1. GaY₅Se₅ (#12), temperature: 300: r2SCAN meta-GGA share of the heat-carrying phonons' scattering that is by four-phonon collisions at 300 K by the Boltzmann equation in r2SCAN 11.0 %, free path beyond which half of the heat is carried at 300 K by the Boltzmann equation in r2SCAN 32.6 nm
2. IrAc₆O₁₂ (#148), temperature: 300: r2SCAN meta-GGA share of the heat-carrying phonons' scattering that is by four-phonon collisions at 300 K by the Boltzmann equation in r2SCAN 4.7 %, free path beyond which half of the heat is carried at 300 K by the Boltzmann equation in r2SCAN 43.0 nm